Calculated properties

Within PBEsol at r²SCAN's lattice, the Si_Ge–F_O pair in hexagonal GeO₂ (q = +1, point group C1) is found to have a F-Si bond distance at the defect site of 1.595 Å.